Computed values

Within PBEsol, Pb7SnTe8 [P4/mmm] (remark: doubtful: the gap is so narrow that the bands may be inverted) is found to have a hole effective mass (harmonic mean over directions) of 0.064 m_e.

In2MgSr [Fm-3m] was studied in PBEsol, where its lowest Γ-point phonon frequency excluding acoustic modes (imaginary reported as negative) equals 74.42 1/cm.

Within r²SCAN, OS5SrTa2 [Cm] (-1% uniaxial strain along [001]) is found to have a unit cell dimension a of 6.278 Å, a unit-cell edge length b of 10.28 Å, a c of 6.223 Å, a density of 5.189 g/cm3, an avg. NN distance r_NN of 2.284 Å and a shortest S–X distance (X in the first shell) of 2.419 Å.

Within PBEsol, NbO8ScZr2 [I-4] is found to have a C44 of 18.39 GPa.

Within r²SCAN, AgHg2GaTe4 [I-42m] (-2.4% biaxial strain in the (001) plane) is found to have a lowest Γ-point phonon frequency excluding acoustic modes (imaginary reported as negative) of 20.20 1/cm.

Cd4Mg2SSe3Te2 [C2] was studied in HSE06, where its average distance from the Mg site to its 4 nearest neighbors equals 2.659 Å.

Within HSE06, Au2PdZn2 [R-3m] (-1.5% biaxial strain in the (0001) plane, other dimensions held) is found to have a density of states within about 0.2 eV of the Fermi energy of 0.170 states/eV per atom, an energy relative to the unstrained structure of 7.795 meV/atom and an average in-plane normal stress (+ tensile, − compressive) of -5.509 GPa.

Al7As2Sb5 [R3m] was studied in PBEsol, where its volume equals 27.3 Å³ per atom.

Within OFR2, Ge2LaPdZn [I-4m2] is found to have a density of states within about 0.2 eV of the Fermi energy of 0.250 states/eV per atom.

Within HSE06, BeHgS2 [Cm] is found to have an average distance from the Be site to its 4 nearest neighbors of 2.146 Å.

AsCs2F6Rb [Fm-3m] (+1.6% uniaxial strain along [110]) was studied in WC, where its volume equals 21.1 Å³ per atom.

Co2HfSi2 [I4/mmm] (+1.5% biaxial strain in the (100) plane) was studied in CHGNet 0.3.0 (machine-learned potential), where its volume equals 13.4 Å³ per atom.